Computed values

A H interstitial defect (H_i) in N4 Ta1 Ti4 (I4/m) was studied in r²SCAN, where its change in total cell magnetisation on addition of one hydrogen atom equals 0.00 μB.

H1 P1 Sr1 (P21/m) was studied in HSEsol, where its cell volume per atom equals 20.2 A^3/atom.

Within r2SCAN+rVV10, Sn4Sb3 (R-3m) is found to have a D_calc of 6.87 g cm⁻³, an energy above the lowest-energy combination of other phases of 6 meV per atom, a cohesive energy (E_coh) of 3.19 eV atom⁻¹ and a density of states at the Fermi level of 0.31 per eV per atom.

Within B3LYP, Cu15 I1 O24 Si8 (P1) is found to have a heat of formation of -1.67 eV atom⁻¹.

Be4 Hg1 Te5 (I-4) was studied in r2SCAN+rVV10, where its D_calc equals 5.93 g cm⁻³, its energy above the lowest-energy combination of other phases equals 18 meV per atom and its cohesive energy (E_coh) equals 3.25 eV atom⁻¹.

Within HSE06, Te2 Zn1 (P-421m) is found to have a calculated Eg^dir of 1.86 eV.

Mg1 O2 Zn1 (P4/nmm) was studied in r²SCAN, where its EST (hole) equals 0.09 eV and its ε_STH − ε_VBM equals 1.33 eV.

The (110) face of Ca1 O6 Sr1 Ta1 Y1 (P-1) was studied in r²SCAN, where its γ_surf equals 1.24 J m⁻².

Cl3 Pb1 Rb1 (Pnma) was studied in PBEsol, where its heat of formation equals -1.54 eV atom⁻¹.

A H interstitial defect (H_i) in I1 In1 (Cmcm) was studied in the study of a defect (r2SCAN, against HSE06's band edges), where its defect formation energy (DFE) with EF at the center of the band gap, under defect-favoring growth conditions equals 1.64 eV.

MgHgSeS (R3m) was studied in r²SCAN, where its calculated Eg^dir equals 0.76 eV.

Bi2Se2S (Pnma) was studied in r2SCAN+rVV10, where its heat of formation equals -0.43 eV atom⁻¹.

Ge5 Mn6 Pd7 (Imm2) was studied in r²SCAN, where its largest local moment equals 4.06 μB, its saturation magnetisation μ_0M_s equals 1.01 T, its magnitude of the spin polarisation P at the Fermi energy equals 31 % and its ferromagnetic stabilization energy relative to the lowest competing magnetic order equals 68 meV per magnetic atom.

Within r2SCANh, Ge2 K1 Na1 O5 (P21/c) is found to have a cell volume per atom of 15.6 A^3/atom.

Within a search for hops corrected in HSE06 (with a learned potential, which alone relaxed some or all structures), Li10 Mg9 O24 Ta4 (P1) is found to have a lowest barrier to long-range interstitial Cu migration with the HSE06 hybrid functional of 3.68 eV.

Within r²SCAN, Al1 O2 Rb1 (I-42d) is found to have a D_calc of 3.88 g cm⁻³, an energy above the lowest-energy combination of other phases of -160 meV per atom and a cohesive energy (E_coh) of 5.29 eV atom⁻¹.

Cu1 Ge4 Hf3 Sc1 Se12 (R3m) was studied in r2SCAN+D4, where its E_exf equals 23.3 meV Å⁻² and its exfoliation energy without dispersion correction equals 11.7 meV Å⁻².

Within r²SCAN, Bi1 Na1 S2 (Fdd2) is found to have a heat of formation of -0.86 eV atom⁻¹.

B1 F5 Ni1 (P-1) was studied in r2SCAN+U+rVV10, where its magnetic moment equals 0.00 μB per atom.

F32 Ga7 In8 Mo1 (P-1) was studied in HSE06, where its calculated VBM–CBM gap equals 3.05 eV.

Within r²SCAN, C2 Hf2 N2 Nb1 Y1 (R-3m) is found to have a ⟨γ⟩_Wulff of 1.54 J m⁻², a percentage area of the main crystallographic form in the equilibrium habit of 100 %, an ECS flatness of 1, an equilibrium crystal shape (ECS) elongation of 1, an equilibrium crystal shape (ECS) sphericity Ψ of 0.81 and an E_f of a 5 nm nanoparticle of -1.269 eV atom⁻¹.

Within r²SCAN, CuNiW4O11Te2 (I-4m2) is found to have a heat of formation of -1.79 eV atom⁻¹.

Mg5Al3 (P63/mcm) was studied in r²SCAN, where its magnetic moment equals 0.00 μB per atom.

TiNb2S6 (P63/mcm) was studied in vdW-DF3-opt2, where its cell volume per atom equals 18.6 A^3/atom.